DFT results

crystal  case  functional  remark  desorption energy E_des of the volatile product [eV]
α-cristobalite SiO2(101) with 4.9 Si-CH3 per nm²  etch step (*O)3Si(CH3) + HF(g) + NH3(g) → (*O)2SiF(CH3) + *OH + NH3(g) (HF breaking the Si-O back bond, with NH3 as the proton's relay), 1.63 nm² cell  r²SCAN+rVV10  not checked against measurements; a better way to the gas may need less  0.26